Simulation summary

Rh_i in amorphous Ru50Ti50, relaxation started from the biggest holes in the network, averaged over sites; DFT-r2SCAN (remark: not checked against measurements; a learned potential made the glass); E_sol vs. bulk Rh -0.85 eV; transition-state solution energy for the easiest hop, relative to bulk rhodium 0.40 eV
amorphous-phase TiSi2O6, one H2 molecule, lowest-energy interstitial site of one cell, centre 3.09 Å from the nearest pristine host atom, shortest contact with the host H···O 2.90 Å; PBE0-D3(BJ) on r2SCAN+rVV10 geometries (remark: not checked against measurements; a learned potential made the glass); solution energy (relative to the free gas, negative if bound) -0.17 eV
an extra Ru atom in amorphous Zr2Al2O7, charge 0, mean over cells' lowest sites; HSE06 on r2SCAN geometries (remark: not checked against measurements; a learned potential made the glass); E_sol vs. isolated Ru atom -2.36 eV
MoSi2 [I4/mmm], Ru on Si's site, rich limits set by the pure elements or spontaneous vacancies, ignoring other compounds; RPBE on r2SCAN geometries (remark: not checked against measurements; may not be converged with the cell's size); solution energy of Ru under Mo-rich conditions, relative to bulk Ru 2.53 eV; solution energy of Ru under Si-rich conditions, relative to bulk Ru 3.22 eV
amorphous-phase Si2N2O, one Ar atom, lowest-energy interstitial site of one cell, centre 3.21 Å from the nearest pristine host atom, shortest contact with the host Ar···O 3.23 Å; PBE0-D3(BJ) on r2SCAN+rVV10 geometries (remark: not checked against measurements; a learned potential made the glass); solution energy (relative to the free gas, negative if bound) -0.27 eV
hydrogenated amorphous silicon, with 10% H (modelled as H12Si108), one HCl molecule, at one cell's lowest site, centred 2.52 Å from the nearest atom of the undisturbed glass, closest contact Cl to H 2.56 Å; r2SCAN+rVV10 (remark: not checked against measurements; a learned potential made the glass; for the intact gas, which may also react with the glass); solution energy (relative to the free gas, negative if bound) -0.40 eV; E_sol(with ZPE) − E_sol(without ZPE) 0.02 eV
Zn_i in amorphous Ta4N5, relaxation started from the biggest holes in the network, averaged over sites; DFT-r2SCAN (remark: not checked against measurements; a learned potential made the glass; the glass settled further at some sites); E_sol vs. bulk Zn 1.10 eV
TiSi2 [No. 70], H at a vacancy trap on the Si sublattice, H with 1 Si and 2 Ti neighbors, including Si vacancy formation, chemical potentials from gaseous H2 for H and the pure element for Si; PBEsol on rescaled r2SCAN geometries (remark: not checked against measurements); solution energy without ZPE correction 2.51 eV; E_sol incl. r2SCAN ZPE 2.55 eV
Ta [No. 229], substitutional Na; RPBE on r2SCAN geometries (remark: not checked against measurements); impurity formation energy of Na with μ_Na = E_bulk(Na) 3.36 eV
amorphous-phase Al2SiO5, one N2 molecule, lowest-energy interstitial site of one cell, centre 2.6 Å from the nearest pristine host atom, shortest contact with the host N···O 2.67 Å; r2SCAN on r2SCAN+rVV10 geometries (remark: not checked against measurements; a learned potential made the glass); solution energy (relative to the free gas, negative if bound) 0.40 eV
TaTiN2 [No. 141], substitutional Mo on the Ti site, alloy with ordered site occupancies; PBEsol on r2SCAN geometries (remark: not checked against measurements); E_sol(Mo), μ_Mo = E_bulk(Mo), μ_Ti = E_bulk(Ti) 3.44 eV
amorphous HfSiO4, one N2 molecule, at one cell's lowest site, centred 2.97 Å from the nearest atom of the undisturbed glass, closest contact N to Hf 2.65 Å; r2SCAN+rVV10 (remark: not checked against measurements; a learned potential made the glass); solution energy (relative to the free gas, negative if bound) -0.38 eV; E_sol(with ZPE) − E_sol(without ZPE) 0.04 eV
densified amorphous SiO2 network, one CO2 molecule, guest in the most stable position of one cell, its centre 3.02 Å from the nearest atom of the empty glass, nearest guest–host pair O–O at 2.68 Å; PBE0-D3(BJ) on r2SCAN+rVV10 geometries (remark: not checked against measurements; the glass is a bond-switching model); solution energy (relative to the free gas, negative if bound) -0.16 eV
an extra Hf atom in amorphous WN, relaxed from the largest voids, mean over sites; PBEsol on r2SCAN geometries (remark: not checked against measurements; a learned potential made the glass; the glass settled further at some sites); E_sol vs. bulk Hf -2.49 eV
NiSi [No. 62], substitutional Sn on the Si site; DFT-r2SCAN (remark: not checked against measurements); E_sol(Sn), μ_Sn = E_bulk(Sn), μ_Si = E_bulk(Si) 1.29 eV
Li_i in amorphous Zr2Al2O7, total cell charge 0, mean over cells of the lowest-energy site; DFT-r2SCAN (remark: not checked against measurements; a learned potential made the glass; charge or spin leaves the guest in some cells); E_sol vs. bulk Li -0.82 eV; E_sol vs. isolated Li atom -2.39 eV